Simulation summary

| Crystal | Symmetry | Case | Functional | Result |
|---|---|---|---|---|
| CaRuSi2 | P21/m | 99Ru Mössbauer spectrum | r2SCAN meta-GGA | isomeric shift of ruthenium referred to Ru metal -0.25 mm/s; Ru quadrupole interaction eQV_zz 0.34 mm/s; electric field gradient (EFG) Vzz at ruthenium nuclei 4.41 ×10²¹ V/m²; EFG asymmetry parameter η at the Ru site 0.30 |
| NiRuRhIr | R3m, No. 160 | ruthenium-99 Mössbauer spectra | r2SCAN meta-GGA | isomeric shift of ruthenium referred to Ru metal -0.05 mm/s; Ru quadrupole interaction eQV_zz 0.01 mm/s |
| RuIr3Ga4 | I4/mmm | 99Ru Mössbauer spectrum | r2SCAN meta-GGA | isomeric shift of ruthenium referred to Ru metal -0.67 mm/s; Ru quadrupole interaction eQV_zz 0.06 mm/s; electric field gradient (EFG) Vzz at ruthenium nuclei 0.77 ×10²¹ V/m²; EFG asymmetry parameter η at the Ru site 0.00 |
| NdRuSi | P4/nmm, No. 129 | ruthenium-99 Mössbauer spectra | r2SCAN meta-GGA | isomeric shift of ruthenium referred to Ru metal -0.25 mm/s; Ru quadrupole interaction eQV_zz 0.41 mm/s; electric field gradient (EFG) Vzz at ruthenium nuclei 5.25 ×10²¹ V/m²; EFG asymmetry parameter η at the Ru site 0.00 |